DFT results

r2SCAN run on NiSi in Pnma, pair of oxygen atoms substituting for nickel in off-center positions, MnP structure type, 96-site cell, pair separation 4.72 Å (site separation 2.69 Å), no common host neighbour, each O with 3 Si neighbours finished: excess relaxation volume of the pair over the two separated defects combined = 0.0 Å^3, max. displacement of a matrix atom = 0.32 angstrom, Bader charge on O = -1.73 e, closest O-Si contact = 1.74 angstrom, displacement of O from the ideal lattice site = 1.14 angstrom
r2SCAN run on Ru in P63/mmc, interstitial O paired with Mg substituting for Ru, 96-site supercell, pair distance 1.84 Å, no shared host neighbors, O coordinated to 3 Ru finished: excess relaxation volume of the pair over the two separated defects combined = -1.5 Å^3, max. displacement of a matrix atom = 0.31 angstrom, Bader charge on Mg = 1.55 e, closest Mg-Ru contact = 2.56 angstrom, displacement of Mg from the ideal lattice site = 0.25 angstrom, Bader charge on O = -1.07 e